Computed values

We ran r2SCAN+rVV10 on Sc2CrSbO8 (space group Cmmm) and found that its largest atomic spin magnetic moment is 1.051 μB.

When a Ga substitutional on Hg in Ba₂Hg (space group I4/mmm, #139) (1 in 9) is calculated with r2SCAN, the DOS near E_F (about ±0.4 eV) is 0.885 states/eV per atom.

When a neutral Ga antisite on the Zr site (9-fold site) in Zr₂Cu₂Ga₃ (space group P2₁/m, #11) (28-atom cell) is calculated with r2SCAN, the average outward displacement of the defect's nearest neighbors is 0.019 Å and the maximum host-atom displacement is 0.124 Å.

When ZnSiO₃ (010) (space group Pnc2, #30) (10.8 Å film) is calculated with PBEsol, the ionization potential is 6.82 eV.

When Na₃TeH (space group P6₃/mmc, #194) is calculated with RS-DDH, the theoretical widest band gap in the vicinity of the Fermi level is 3.826 eV and the theoretical energy gap between occupied and unoccupied states is 3.826 eV.

When a Ta substitutional on Te in Li₂SiTeO₆ (space group R3, #146) (1 in 7) is calculated with DD-RSH-CAM, the theoretical widest band gap in the vicinity of the Fermi level is 5.366 eV, the theoretical energy gap between occupied and unoccupied states is 2.032 eV, the net magnetic moment of the simulation cell (spin only) is 1 μB and the largest atomic spin magnetic moment is 0.219 μB.

We ran WC on a C substitutional on N (next to 3 Nb, 1 Ta and 2 Zr) in Zr₄TaNb₃N₈ (space group Amm2, #38) (1 in 16) and found that its DOS near E_F (about ±0.4 eV) is 0.402 states/eV per atom.

We ran HSEsol on the (001) surface of LuAlO3 (space group Pnma) (5.1 Å film) and found that its conduction band minimum below the vacuum level is 1.90 eV.

We ran PBEsol+DMFT on half-Heusler ErNiSb (110) (4.4 Å film) and found that its largest lasting magnetic moment of any d shell in the paramagnetic regime is 0.043 μB and its max. instantaneous d moment is 0.959 μB.

We ran r2SCAN on a Zn substitutional on Ag in SrAgAl₆ (space group P4/mmm, #123) (1 in 4) and found that its a is 4.425 Å, its c-axis lattice parameter is 8.426 Å, its avg. dopant–NN distance (8 neighbors) is 2.614 Å and its relative variation of the volume per atom is -0.360 %.

We ran r2SCAN on Ti₂VGe₂ (100) (space group P4/mbm, #127) (13.1 Å film) and found that its magnetic moment is 0.37 μB/atom.

We ran HISS on a Nb substitutional on W (next to 6 Mo and 2 W) in W₅Mo₇ (space group C2/m, #12) (1 in 15) (remark: doubtful) and found that its DOS near E_F (about ±0.4 eV) is 0.347 states/eV per atom.

We ran HSE03 on PdNi₂Al₃ (110) (space group P4/mmm, #123) (8.2 Å film) (remark: doubtful: it includes the strain energy of another functional's geometry) and found that its surface energy is 1.55 J m⁻².

We ran r2SCAN on Mg₃ZnO₄ (space group Cm, #8) and found that its formation enthalpy is -2.56 eV per atom.

When Pb substituting for As (site 2 of 3) in Ca2Pt3CuAs4 (space group C222) (1 in 12) is calculated with PET-OMAD-S (machine-learned potential), the substitutional energy is 0.91 eV.

When Co₄Pt₃ (space group I4/mmm, #139) is calculated with EAM (force field), the elastic stiffness coefficient c44 is 98.47 GPa, the VRH Poisson's ratio is 0.365, the longitudinal wave velocity of the polycrystalline aggregate is 4.331 km/s, the polycrystalline shear wave velocity is 1.998 km/s and the θ_D^el is 287.9 K.

We ran HSE06 on Cr3Rh4 (space group C2/m) and found that its DOS near E_F (about ±0.4 eV) is 0.738 states/eV per atom.

When a Fe substitutional on Ni in Pd₃Ni (space group C2/m, #12) (1 in 8) is calculated with r2SCAN, the substitutional energy is -0.75 eV.

When a neutral Li interstitial in Sc₂InGaN₄ (space group Pmmm, #47) (32-atom cell, from the pure elements) is calculated with HSE06 (remark: doubtful: it includes the strain energy of another functional's geometry), the formation enthalpy is 2.17 eV.

We ran SevenNet-l3i5 (machine-learned potential) on BaSrPt₂In₄ (space group P1̄, #2) and found that its formation enthalpy is -0.67 eV per atom.

We ran PBEsol on Y₂ScTi₃Pt₃ (space group Amm2, #38) and found that its DOS near E_F (about ±0.4 eV) is 1.044 states/eV per atom and its energy of mixing ΔE_mix (reference states: ScTiPt and YTiPt, both in space group P6̄2m) is 2.586 meV per atom.

We ran HSEsol on a neutral K antisite on the In site in K₂NaInAs₂ (space group C2/c, #15) (24-atom cell) and found that its theoretical widest band gap in the vicinity of the Fermi level is 0.699 eV, its theoretical energy gap between occupied and unoccupied states is 0.000 eV and its largest atomic spin magnetic moment is 0.336 μB.

When Ti₆MoCo₅ (010) (space group Cmmm, #65) (12.5 Å film) is calculated with r2SCAN+rVV10, the DOS near E_F (about ±0.2 eV) is 0.692 states/eV per atom.

When a 2D slab of Te₂Se (space group R3m, #160) (1 layer) is calculated with HSEsol, the effective mass of electrons is 0.11 m_0.

When K₂CdSn (space group Cmcm, #63) is calculated with PBE0-1/3, the theoretical widest band gap in the vicinity of the Fermi level is 1.164 eV and the theoretical energy gap between occupied and unoccupied states is 1.164 eV.

We ran HSE06 on a neutral Ga vacancy (site 2 of 4) in In₃Ga₄AlN₈ (space group R3m, #160) (48-atom cell, from the pure elements) (remark: doubtful: it includes the strain energy of another functional's geometry) and found that its formation enthalpy is 7.39 eV.

When a neutral Ta vacancy (next to 2 Au and 12 Ta) in Ta₃Au₂ (space group I4/mmm, #139) (25-atom cell) is calculated with BEEF-vdW, the DOS near E_F (about ±0.4 eV) is 0.625 states/eV per atom.

We ran PET-OMat-S (machine-learned potential) on an Au substitutional on Co in CaCoSi (space group P4/nmm, #129) (1 in 8) and found that its substitutional energy is 0.75 eV.

We ran r2SCAN on BaLa₂Pt (112̄0) (space group R3̄m, #166) (8.4 Å film) and found that its average nearest-neighbor distance ⟨d_NN⟩ is 3.219 Å, its film thickness measured between the outermost atomic centers is 7.287 Å and its separation of the closest pair of atoms is 2.792 Å.

When a neutral H interstitial in Mg2ZnO3 (space group P-3m1) (24-atom cell) is calculated with r2SCAN, the maximum host-atom displacement is 0.436 Å.

When Mg₃Y₃RhPd₂ (space group P6̄2m, #189) is calculated with SevenNet-l3i5 (machine-learned potential), the bulk modulus K is 73 GPa.

When an In substitutional on Hg in Cu₂HgSiSSe₃ (space group Cm, #8) (20% In) is calculated with r2SCAN, the a is 8.124 Å, the b is 8.102 Å, the c-axis lattice parameter is 6.641 Å, the avg. dopant–NN distance (4 neighbors) is 2.698 Å and the relative variation of the volume per atom is 0.663 %.